First-principles data

Task: estimate the RPBE result for the substitutionally Cl-doped Σ5 (210)[001] symmetric tilt GB in fcc Cu (30-site bicrystal, 3.6 Å wide at its narrowest, GBs every 12 Å, one Cl atom per 0.14 nm² of GB, strained along the GB normal at 0 K with lateral lattice constants fixed, ε = 0 at the pristine bicrystal length, positive = tensile).
Answer: stress along the loading direction at 0% strain -9.6 GPa, stress along the loading direction at 3% strain -9.0 GPa, stress along the loading direction at 6% strain -5.9 GPa, stress along the loading direction at 9% strain -3.4 GPa, stress along the loading direction at 12% strain -2.9 GPa and stress along the loading direction at 15% strain -0.3 GPa